First-principles data

DFT (r2SCAN) gives NbW4Mo5 (P4/mmm) (+1% uniaxial strain along [001]) an energy difference ΔE with respect to the unstrained lattice of 2.193 meV/atom and a tension-positive uniaxial stress of 4.229 GPa.
GFN1-xTB (tight binding) predicts that CdCu₇ (Fm3̄m) (+1.5% [001] uniaxial strain) has an energy difference ΔE with respect to the unstrained lattice of -0.147 meV/atom and a tension-positive uniaxial stress of -0.025 GPa.
EAM (force field) gives hcp Fe (P6₃/mmc) (+1.2% shear, axes [112̄0] and [11̄00]) an energy difference ΔE with respect to the unstrained lattice of 0.136 meV/atom and a shearing stress of 0.309 GPa.
PET-MAD-S 1.6 (machine-learned potential) gives Mg4LaAl3 (P4/mmm) (-3% biaxial strain in the (100) plane, other dimensions held) an energy difference ΔE with respect to the unstrained lattice of 15.99 meV/atom and a mean in-plane stress σ∥ (positive = tensile) of -3.818 GPa.